Computed values

- Cu(111) on ThO2(111): r²SCAN+rVV10 interfacial separation 2.17 Å
- Ir(001) on Bi2O3(010): r²SCAN+rVV10 interfacial separation 1.48 Å
- AgMg(110) on Zr-terminated CaZrO3(010): r²SCAN+rVV10 interfacial separation 2.15 Å
- Rh(111) on baddeleyite-type ZrO2(111): r²SCAN+rVV10 interfacial separation 1.68 Å
- W(110) on SrO(001): r²SCAN+rVV10 interfacial separation 2.38 Å
- Ru(0001) on Al2SiO5(001): r²SCAN+rVV10 interfacial separation 1.99 Å
- Al3Sc(111) on YOF(0001): r²SCAN+rVV10 interfacial separation 2.22 Å
- W(110) on Nb2O5(100): r²SCAN+rVV10 interfacial separation 1.45 Å
- Cu(001) on YTaO4(−111): r²SCAN+rVV10 interfacial separation 1.66 Å
- Ag(111) on TeO2(100): r²SCAN+rVV10 interfacial separation 2.53 Å
- Pd(001) on Sr2TiO4(001): r²SCAN+rVV10 interfacial separation 2.38 Å
- AgMg(110) on Si2N2O(110): r²SCAN+rVV10 interfacial separation 1.76 Å
- V(110) on Sr-terminated SrHfO3(101): r²SCAN+rVV10 interfacial separation 2.35 Å
- Pt(111) on Al2SiO5(101): r²SCAN+rVV10 interfacial separation 1.79 Å
- Ni(111) on B2O3(01−11): r²SCAN+rVV10 interfacial separation 1.93 Å
- Nb(110) on AlN(10−10): r²SCAN+rVV10 interfacial separation 2.23 Å
- Sn(100) on ZrC(110): r²SCAN+rVV10 interfacial separation 2.27 Å
- Ni(001) on anatase-type TiO2(101): r²SCAN+rVV10 interfacial separation 1.52 Å
- W(110) on LaOCl(001): r²SCAN+rVV10 interfacial separation 2.32 Å
- Ba(110) on KBr(001): r²SCAN+rVV10 interfacial separation 3.51 Å
- Au(001) on 4H-type SiC(11−20): r²SCAN+rVV10 interfacial separation 1.93 Å
- Cr(110) on NaCl(110): r²SCAN+rVV10 interfacial separation 2.24 Å
- Pd(001) on Si2N2O(110) (sinoite structure): r²SCAN+rVV10 interfacial separation 1.72 Å
- Pt(001) on β-gallia-type Ga2O3(100): r²SCAN+rVV10 interfacial separation 2.29 Å
- Au(111) on rutile-type TiO2(101): r²SCAN+rVV10 interfacial separation 2.36 Å
- Rh(001) on Ti-ended PbTiO3(100) (tetragonal perovskite structure): r²SCAN+rVV10 interfacial separation 1.72 Å
- Sn(100) on LaAlO3(10−14) (rhombohedral perovskite structure): r²SCAN+rVV10 interfacial separation 2.16 Å
- RuAl(110) on LaAlO3(10−14): r²SCAN+rVV10 interfacial separation 1.61 Å
- Ru(0001) on CoSi2(111): r²SCAN+rVV10 interfacial separation 1.89 Å
- Pt(111) on LaOBr(001): r²SCAN+rVV10 interfacial separation 2.75 Å
- Ga(010) on ThO2(111): r²SCAN+rVV10 interfacial separation 2.52 Å
- Be(0001) on PtCoO2(01−12): r²SCAN+rVV10 interfacial separation 1.36 Å